DFT results

At the HSE06 level, orthorhombic lanthanum orthotantalate (LaTaO4) (space group Cmmm) shows a calculated band gap of 3.9 eV.
At the GFN1-xTB (tight binding) level, tetragonal ordered Sn0.125Si0.375Ge0.5 (space group I-42m) shows an energy difference ΔE with respect to the I212121 ordered configuration of -6.852 meV per atom.